Computed values

formula & symmetry & case & functional & remark & result \\
\hline
10 µm of 3C-BP, doped to 1e16 cm⁻³ & - & - & VASP (mBJ) & - & breakdown voltage 248 V; E_max at breakdown 0.978 MV/cm; E(α_n = 10⁴ cm⁻¹) 1.00 MV/cm \\
Mg-MOF-74 with Ca substituted at 1 of the six metal sites and H on the linker rings & - & - & r²SCAN-D4 & - & −ΔE_ads(PH₃) 61.3 kJ/mol; theoretical density 0.918 g/cc; largest cavity diameter 11.1 Å; limiting pore aperture 10 Å \\
Pd2ZrIn & Fm-3m & (331) surface & DFT (r2SCAN) & - & work function φ 4.27 eV \\
GdCu2Si2 & I4/mmm & interstitial H & DFT (r2SCAN) & - & H–host binding energy for a single guest atom -0.68 eV; relaxation volume of one H interstitial 2.4 Å³; ΔM_tot of the cell on adding one H atom 0.00 Bohr magnetons \\
Pb₂Hf₂B & No. 164 & - & DFT (r2SCAN) & - & E_form -0.27 eV atom⁻¹ \\
W₃TiMgN₆ & No. 162 & - & DFT (r2SCAN) & - & theoretical density 10.36 g/cc; E_coh 6.40 eV atom⁻¹; electronic DOS g(E_F) 0.127 per eV per atom \\
YWN3 & Ima2 & - & DFT (r2SCAN) & - & mean atomic volume 12.1 Å³/atom \\
lithium-doped ZnO with a dopant concentration of 10^15.6 cm⁻³, annealed at 700 °C after growth at 700 °C, an anion share of 1 and a hydrogen partial pressure of 10^0 bar & - & - & VASP (PBEsol with hybrid band edges) & hydrogen from H2 or its compound with the anion, whichever gives it the lower chemical potential & acceptor energy level 0.400 eV \\